DFT results

compound	symmetry	case	functional	result
Sc2FeRu3C2P2	Cm	-0.8% biaxial strain in the (100) plane	LDA	calculated E$_g$ 0.00 eV
InAl3NSb3	Pmm2	-	SOGGA11	lowest optical phonon frequency at Γ (imaginary shown as negative) -26.78 1/cm